r2SCAN+rVV10 predicts that the band of the symmetric Si-O stretch of O bonded to two Si (mixed with the motion of the slab's own bonds; one mode per cell) at the reacting site after the step O-H* + SiPh(OMe)3 → O-SiPh(OMe)2* + MeOH on SiO2(101) (α-cristobalite, 4.9 single silanols/nm²) (in-plane cell area of 1.6 nm²) (remark: the product may have lower forms; less sure, as it couples to atoms that were held) has a contribution of the assigned motion to the band of 30 %.
r2SCAN+rVV10 predicts that the band of the up-and-down vibration of H bonded to three Mo (mixed with the in-plane vibration of H bonded to three Mo; one mode per cell) at the reacting site after the step C5H5* → C5H4* + H* (earlier: Cp is adsorbed alone) on pristine Mo(110) slab (in-plane cell area of 1.1 nm²) (remark: the product may have lower forms) has a contribution of the assigned motion to the band of 66 %.
r2SCAN+rVV10 gives the band of the bend of CH bonded to two C (mixed with the skeletal bend at C bonded to two C and Si; the 8th highest in wavenumber of 9 such; one mode per cell) at the reacting site after the step N-H* + SiPh(OMe)3 → N-SiPh(OMe)2* + MeOH on β-Si3N4(0001) with 6.0 NH2 and 6.0 NH per nm² (1.5 nm² cell) (remark: the product may have lower forms) a contribution of the assigned motion to the band of 40 %.
r2SCAN+rVV10 gives the band of the skeletal bend at N bonded to two C and Ru (mixed with the skeletal bend at Ru bonded to N and 9 Ru; one mode per cell) at the reacting site after the step SiH3(NiPr2) → SiH3* + NiPr2* on pristine Ru(0001) slab (in-plane cell area of 1.0 nm²) (remark: the product may have lower forms) a contribution of the assigned motion to the band of 64 %.
r2SCAN+rVV10 gives the band of the skeletal bend at Si bonded to four O (mixed with the skeletal bend at O bonded to C and Si; the lower in wavenumber of 2 such; 5 modes per cell) at the reacting site after the step O-H* + Si(OEt)4 → O-Si(OEt)3* + EtOH on InGaZnO4 (amorphous, surface OH: 6.9 nm⁻²) (in-plane cell area of 1.2 nm²) (remark: one small patch, and a learned potential made the glass; the product may have lower forms; less sure, as it couples to atoms that were held) a contribution of the assigned motion to the band of 33 %.
r2SCAN+rVV10 gives the band of the scissor of CH2 bonded to C and N (mixed with the antisymmetric deformation of CH3 bonded to N; one mode per cell) at the reacting site after the step Ge-H* + Hf(NEtMe)4 → Ge-NEtMe* + HfH(NEtMe)3 on Ge(100)-(2×1), with one H on each dimer atom (1.3 nm² cell) (remark: the product may have lower forms) a contribution of the assigned motion to the band of 54 %.
r2SCAN+rVV10 predicts that the band of the bend of OH bonded to two Hf (mixed with the Hf-O stretch of OH bonded to two Hf; the 4th highest in wavenumber of 4 such; one mode per cell) at the reacting site after the step O-H* + O-Hf(OH)3* → (O)2Hf(OH)2* + H2O (earlier: HfCl4 binds at O-H and loses Cl as HCl, then H2O replaces the grafted group's Cl with OH, releasing HCl (three times)) on hydroxylated monoclinic HfO2(-111), with 2.3 terminal OH and 2.3 bridging OH per nm² (1.3 nm² cell) (remark: the product may have lower forms; less sure, as it couples to atoms that were held) has a contribution of the assigned motion to the band of 43 %.
r2SCAN+rVV10 gives the band of the Al-O stretch of OH bonded to two Al (the higher in wavenumber of 2 such; one mode per cell) at the reacting site after the step O-SiMe3* + TiCl4 → O-TiCl3* + SiMe3Cl (earlier: SiMe3(NMe2) binds at O-H and loses NMe2 as HNMe2) on hydroxylated (0001) surface of α-Al2O3 at a bridging OH coverage of 15.3 nm⁻² (in-plane cell area of 1.4 nm²) (remark: the product may have lower forms; less sure, as it couples to atoms that were held) a contribution of the assigned motion to the band of 73 %.
r2SCAN+rVV10 gives the band of the skeletal bend at CH bonded to two C and Ir (mixed with the skeletal bend at Ir bonded to two C and 9 Ir; bend of CH bonded to two C and Ir; the highest in wavenumber of 4 such; 2 modes per cell) at the reacting site after the step RuCp2 → Ru(C5H5)* + C5H5* on (2×2)-O/Ir(111), 0.25 ML in fcc hollow sites (in-plane cell area of 1.0 nm²) (remark: the product may have lower forms) a contribution of the assigned motion to the band of 56 %.